Computed values

## diamond cubic Si in Fd-3m, Te on Si's site, in its lowest form at each charge
r²SCAN results
principal value of the isotropic elastic dipole tensor, P, for q = +1 and EF = E_VBM (positive = expansive): 7.7 eV

## B2 NiAl, Mn atom occupying an Al lattice site
PBEsol results
remark: not checked against measurements
isotropic elastic dipole (positive for lattice expansion): -0.2 eV